[HSEsol] AgGaS2 [R3m]: electron effective mass = 0.31 m₀